With DFT-r2SCAN, we obtain for BaAuGe [P63/mmc] a permittivity at 633 nm (ε1) of -2.6 and a permittivity at 633 nm (ε2) of 12.
With r²SCAN+rVV10, we obtain for γ-PtBi2 a mean Bader basin volume (Pt) of 22.3 Å³ and a mean Bader basin volume (Bi) of 27.9 Å³.
Calculations on C19H17BrO2 [P-1, #2] with r²SCAN+rVV10 yield an energy of formation of -0.10 eV/atom.
Calculations on Rb3AuO (rubidium gold oxide) [P6_3/mmc, #194] with r²SCAN+rVV10 yield a hole mass (in the ab plane) of 39 m_e and a hole mass (along c) of 2.4 m_e.
Calculations on FrSbS2 [C2/c, #15] with r²SCAN+rVV10 yield a hole mass (at 18° from c) of 2.1 m_e, a hole mass (along b) of 3.6 m_e and a hole mass (at 18° from the normal to the bc plane) of 7.0 m_e.
With r²SCAN+rVV10, we obtain for SrPaCl6 (strontium protactinium chloride) [C2/m, #12] an energy above hull of 57 meV/atom, a cohesive energy of 4.56 eV/atom, a density of 3.51 g/cm³ and a formation energy with spin-orbit coupling of -2.476 eV/atom.
With r²SCAN+rVV10, we obtain for CoHfTe2 (cobalt hafnium telluride) [Cmce, #64] a states at Fermi level with spin-orbit coupling of 0.23 per eV per atom.
With DFT-r2SCAN, we obtain for In2Ga [C2/m] a states at the Fermi level per eV per atom of its element (In 5s) of 0.10, a states at the Fermi level per eV per atom of its element (In 5p) of 0.27, a states at the Fermi level per eV per atom of its element (Ga 4s) of 0.12 and a states at the Fermi level per eV per atom of its element (Ga 4p) of 0.25.
Calculations on the Mn-Fe-Ir compound Mn3FeIr12 [P4/mmm, #123] with DFT-r2SCAN yield a bulk modulus of 291 GPa.
Calculations on Ba4MgTa10O30 [Imm2] with r²SCAN with spin–orbit coupling yield a valence spin splitting of 0.00 meV and a conduction spin splitting of 8 meV.
With r²SCAN+U+rVV10, we obtain for KCaFeCl5 (potassium calcium iron chloride) [C2/c, #15] a volume of 28.4 Å³/atom.
Calculations on AgPdRhF6 (silver palladium rhodium fluoride) [P4_2nm, #102] with DFT-r2SCAN yield an electrons per atom (filled shells, Ag 4d) of 9.8, a band centre from the valence band top (filled shells, Ag 4d) of -1.08 eV, an electrons per atom (filled shells, Pd 4d) of 8.3, a band centre from the valence band top (filled shells, Pd 4d) of -2.52 eV, an electrons per atom (filled shells, Rh 4d) of 7.1 and a band centre from the valence band top (filled shells, Rh 4d) of -2.16 eV.
With DFT-r2SCAN, we obtain for the W-Ni-Pd compound WNi2Pd5 [Pbam, #55] a states at Fermi level with spin-orbit coupling of 0.58 per eV per atom.
Calculations on SrZrZn4 [P6/mmm] with DFT-r2SCAN yield an absorption of a small sphere in water (400 to 700 nm) of 17 μm²/μm³ and an absorption of a small sphere in water (700 to 1350 nm) of 5.6 μm²/μm³.
With DFT-r2SCAN, we obtain for Mg2As (magnesium arsenide) [I4/mmm, #139] a volume of 19.6 Å³/atom.
With DFT-r2SCAN, we obtain for the Ca-Cu-Au compound Ca2CuAu6 [P-3m1, #164] a calculated band gap with spin-orbit coupling of 0.00 eV.
With DFT-r2SCAN, we obtain for the Cr-Ni-In compound CrNi12In3 [P4/mmm, #123] a plasma frequency of 2.71 eV, a rms Fermi velocity of 2.07 ×10⁵ m/s, a resistivity times mean free path of 19.1 ×10⁻¹⁶ Ω m², a lowest plasma frequency of 2.20 eV, a highest plasma frequency of 2.93 eV and a resistivity times mean free path along best axis of 16.3 ×10⁻¹⁶ Ω m².
Calculations on LiAlF4 (lithium aluminum fluoride) [P2_1/c, #14] with DFT-r2SCAN yield a mean Bader basin volume (Li) of 3.0 Å³, a mean Bader basin volume (Al) of 3.0 Å³ and a mean Bader basin volume (F) of 13.0 Å³.
With DFT-r2SCAN, we obtain for Hf4VBi2 [I4/mcm] an interband ε2 (3 eV) of 17 and an interband ε2 (5 eV) of 12.
With DFT-r2SCAN, we obtain for Zr5Al2Sb (zirconium aluminum antimonide) [I4/mcm, #140] a quadrupole coupling size (Sb) of 27.9 MHz and a highest NQR line (Sb) of 8.36 MHz.
With r²SCAN+rVV10, we obtain for 1T-NbSe2 [P-3m1] a states at the Fermi level of 0.60 per eV per atom.
With DFT-r2SCAN, we obtain for YCoNiGe2 (yttrium cobalt nickel germanide) [I-4m2, #119] a nearest neighbours (Co–Ge) of 2.34 Å, a nearest neighbours (Ni–Ge) of 2.34 Å and a nearest neighbours (Y–Ge) of 3.11 Å.
With r²SCAN+rVV10, we obtain for C15H19NO3S [P-1, #2] an electrons per atom (filled shells, N 2p) of 3.8, a band centre from the valence band top (filled shells, N 2p) of -3.98 eV, an electrons per atom (filled shells, S 3p) of 4.0 and a band centre from the valence band top (filled shells, S 3p) of -2.21 eV.
Calculations on Ta5B2P [I4/mcm, #140] with DFT-r2SCAN yield a states at Fermi level with spin-orbit coupling of 0.15 per eV per atom and a cohesive energy with spin-orbit coupling of 7.50 eV/atom.